Calculated properties

At the r2SCAN+rVV10 level, O-deficient monoclinic Hf$_{0.5}$Zr$_{0.5}$O$_2$ (P21/c) with 4.69% of O sites vacant and uncompensated (stress-free, one quasi-random Hf16Zr16O61 cell) (remark: not checked against measurements) shows a pseudocubic short-axis length of 5.097 Å, a pseudocubic lattice parameter b$_{pc}$, with a$_{pc}$ ≤ b$_{pc}$ ≤ c$_{pc}$ of 5.215 Å and a longest pseudocubic axis of 5.232 Å.

According to a collision-limit estimate on ωB97M-V//PBE0-D3(BJ), the gas-phase reaction Ga(OEt) → Ga + OEt (remark: not checked against measurements) has an upper-limit estimate of log10(k$_∞$ / s⁻¹) at T = 200 °C of -26.3, an upper-limit estimate of log10(k$_∞$ / s⁻¹) at T = 300 °C of -18.8 and an upper-limit estimate of log10(k$_∞$ / s⁻¹) at T = 400 °C of -13.4.

According to DD-r2SCAN, Rh$_\text{Si}$ in beta-Si$_3$N$_4$ (net spin 1 μB at charge -2 and 0 μB at charge -3, in a metastable form at charge -2) (remark: one charge is never the lowest (negative U); the spin is unsure; a lower electronic state was found; such values missed their lab check) has a vertical optical emission energy, conduction band to defect, charge -2 before capture of 0.49 eV, a vertical photoionisation energy for electron release from charge state -3 of 3.66 eV, a vertical transition energy for radiative hole capture, initial charge state -3 of 3.29 eV and an E$_{opt}$ (vertical), hole photoionization to the valence band from charge -2 of 6.46 eV.

At the optB88-vdW//r2SCAN+rVV10 level, the reaction [CH3O3S]* + MoCl5 → Cl* + [CH3O3S]MoCl4* at a full inhibitor layer of methanesulfonic acid (bound by MeSO3H → CH3SO3* + ½ H2; 6.1 per nm²) on clean (110) facet of W (1.48 nm² cell) (remark: not checked against measurements; from a constrained structure, not a true saddle; the adsorbed precursor is ionized, so this holds only at about one per cell) shows a ΔE‡ (from the adsorbed state) of 4.61 eV.

At the LAK on r2SCAN geometries level, an O atom (bonded to 3 In; 2.93 Å from the defect) at an O vacancy holding one H (charge -1; as H on metal; the missing O was bonded to 3 In and 1 Zn; nearest metals In at 2.0 Å, In at 2.1 Å, Zn at 2.3 Å, In at 2.5 Å and Zn at 3.3 Å) in amorphous 2:1:1 indium-gallium-zinc oxide (remark: such values missed their lab check; a learned potential made the glass; it may ionize in a larger cell; metals trap two of the electrons, and in HSE06 such forms are almost never as stable as charge +1; includes a lasting rearrangement of the glass) shows a nuclear quadrupole coupling constant C_Q of ¹⁷O of 4.08 MHz.

At the ωB97X-D3(BJ) level, gaseous AsOBr (name: bromooxoarsenic) shows a Hirshfeld partial charge on arsenic of 0.47 e, a Hirshfeld partial charge on oxygen of -0.34 e and a Hirshfeld partial charge on bromine of -0.13 e.

According to LAK + Landauer transport, the Σ65 (970)[001] symmetric tilt grain boundary in bcc Mo (remark: the same calculation in r2SCAN missed its lab check) has a specific resistance of 0.602 fΩ m², an average probability of electron reflection of 40.6 % and a Landauer conductance divided by cross-sectional area of 0.6738 ×10¹⁵ S/m².

According to ωB97M-V//ωB97X-D3(BJ), gaseous AlCl(SMe) (name: chloro(methanethiolato)aluminium) has a positive-ion energy change on relaxing from the neutral's geometry of -0.92 eV and an energy of the relaxed anion relative to the anion at the neutral geometry of -0.54 eV.